crystal; space group; case; method; result
ordered W0.5Mo0.5S1.25Se0.75; P3m1, No. 156; +3.6% biaxial strain in (0001), no Poisson relaxation; PET-MAD-S 1.6+D3(BJ) (machine-learned potential); lowest zone-centre optic mode frequency (negative when imaginary) 11.29 1/cm
B1 PbSe; -; +1.6% biaxial strain in (001), no Poisson relaxation; r²SCAN; lowest zone-centre optic mode frequency (negative when imaginary) -32.23 1/cm
InHgO; P4/mmm, No. 123; -; PBEsol; lowest zone-centre optic mode frequency (negative when imaginary) -118.0 1/cm
zinc-blende MnN; -; biaxially strained by +2% in the (110) plane; PET-OMat-S (machine-learned potential); lowest zone-centre optic mode frequency (negative when imaginary) 543.0 1/cm
ordered Ta0.5Nb0.5Sb; Imm2, No. 44; -; PET-MAD-S 1.6 (machine-learned potential); lowest zone-centre optic mode frequency (negative when imaginary) 101.4 1/cm
trigonal Te; P3121, No. 152; biaxially strained by +0.5% in the (10-10) plane; PBE+D3(BJ); lowest zone-centre optic mode frequency (negative when imaginary) 79.69 1/cm
cubic InN; -; +3% biaxial strain in (111), no Poisson relaxation; PBE; lowest zone-centre optic mode frequency (negative when imaginary) 390.1 1/cm
BN; P63/mmc, No. 194; biaxially strained by +2% in the (0001) plane; vdW-DF-cx; lowest zone-centre optic mode frequency (negative when imaginary) 47.25 1/cm
ZrCd2; Fd-3m; -; PBEsol; lowest zone-centre optic mode frequency (negative when imaginary) 26.18 1/cm
SiGe; Pmna; -; r²SCAN; lowest zone-centre optic mode frequency (negative when imaginary) 78.04 1/cm
ordered HgSe0.5Te0.5; R3m, No. 160; -; AM05; lowest zone-centre optic mode frequency (negative when imaginary) 19.11 1/cm
ordered Sn0.625Si0.375; P3m1, No. 156; -; GFN1-xTB (tight binding); lowest zone-centre optic mode frequency (negative when imaginary) 25.13 1/cm
Ga2AlBAs4; P3m1; -1.5% uniaxial strain along [1-100]; PET-OMAD-S (machine-learned potential); lowest zone-centre optic mode frequency (negative when imaginary) 46.78 1/cm
BaMgSe2; R-3m, No. 166; -; MACE-MPA-0 (machine-learned potential); lowest zone-centre optic mode frequency (negative when imaginary) 94.46 1/cm
NiSi3P4; I-42m, No. 121; under 2 GPa pressure; MACE-MPA-0 (machine-learned potential); lowest zone-centre optic mode frequency (negative when imaginary) 106.2 1/cm
LiMg6GaO8; P4/mmm, No. 123; -; PBE; "lowest zone-centre optic mode frequency (negative when imaginary) 136.7 1/cm; relative permittivity ε_r (electronic contribution, averaged over directions) 3.434; n_∞ (orientational average) 1.853; birefringence n_∥ − n_⊥ relative to the optic axis -0.004"